Compound	System	Method	Remark	Result
freestanding (101)-oriented HfO₂ thin film 8 cation layers thick, cut from the ferroelectric orthorhombic Pca2_1 phase	polar direction c, strained -1.5% along both in-plane directions, no surface passivation	r2SCAN+rVV10	this method missed its lab check; it may have no barrier to the lower form; only metastable	relative change in interlayer spacing from the bulk value for cation layers 7 and 8 (layer 1 at the positive face of the polarisation) -9.8 %
freestanding (011)-oriented ZrO₂ thin film 10 cation layers thick, cut from the ferroelectric orthorhombic Pca2_1 phase	bulk P ∥ c, clean slab	r2SCAN+rVV10	this method missed its lab check; it may have no barrier to the lower form; only metastable	relative change in interlayer spacing from the bulk value for cation layers 7 and 8 (layer 1 at the positive face of the polarisation) -6.2 %; relative change in interlayer spacing from the bulk value for cation layers 8 and 9 (layer 1 at the positive face of the polarisation) 11.7 %; relative change in interlayer spacing from the bulk value for cation layers 9 and 10 (layer 1 at the positive face of the polarisation) -17.1 %